Calculated properties

Compound & Symmetry & System & Theory & Result \\
\hline
C40 CrSi$_{2}$ & P6$_{2}$22, #180 & point defect Zn$_{\mathrm{Si}}$, 1 of 18 replaced & SevenNet-0+D3(BJ) (machine-learned potential) & substitution energy 1.1 eV \\
In4Ga4P3As5 & P3m1 & Se substituting for P (next to 3 Ga and 1 In), 1 in 9 & DFT (r2SCAN) & lattice constant a 4.120 Å; lattice constant c 27.06 Å; mean distance from the doped site to its 4 nearest neighbours 2.684 Å; change in volume per atom 1.147 % \\
As2 Li3 Y1 & - & film with its surfaces parallel to the (10$\bar{1}$0) planes, around 11 Å in thickness, indices relative to the ordered structure's axes & HLE16 & electron affinity 3.7 eV \\
CdI2-type CoBr$_{2}$ & - & two-dimensional crystal, 1 ML & DFT (LDA) & net magnetic moment 1.0 μB per atom \\
Mg1 O8 Ta2 Zr1 & P2, #3 & point defect F$_{\mathrm{O}}$ (site 2 of 4), 1 of 16 replaced & hybrid DFT (HSE06) & lattice constant a 4.788 Å; lattice constant b 5.701 Å; lattice constant c 5.142 Å; mean distance from the doped site to its 3 nearest neighbours 2.198 Å; change in volume per atom 0.804 % \\
Cu4 Hf1 Zn4 & I4/mmm, #139 & point defect Li$_{\mathrm{Zn}}$, 1 of 12 replaced & DFT (r2SCAN) & density of states within about 0.4 eV of the Fermi level 0.302 states/eV per atom \\
Al5 As2 P3 & Cm, #8 & - & HISS & calculated band gap 2.4 eV \\
Ba3 Ga1 Pt3 & P$\bar{1}$, #2 & point defect Sr$_{\mathrm{Ba}}$ (next to 2 Ga and 6 Pt), 1 of 12 replaced & DFT (r2SCAN) & lattice constant a 4.476 Å; lattice constant b 6.363 Å; lattice constant c 14.97 Å; mean distance from the doped site to its 8 nearest neighbours 3.318 Å; change in volume per atom -0.833 % \\